{"compound": "surface-hydroxylated m-HfO2(-111) (2.3 OH_t and 2.3 OH_br per nm²)", "system": "surface Hf atom (bonded to 6 O, and to O of the adsorbate; 1.5 Å below the adsorbate-free surface's top heavy atom) beside the adsorbed product of the step O-HfBr3* + H2O → O-HfBr2(OH)* + HBr (earlier: HfBr4 binds at O-H and loses Br as HBr), at a coverage of 0.76/nm²", "method": "PBEsol ΔSCF on r²SCAN+rVV10 geometries", "remark": "its lab check passed, but had no case like this; the product may have lower forms; less sure for a transition metal in a compound", "Hf 4f7/2 relative binding energy (substrate line set to zero) [eV]": 0.15}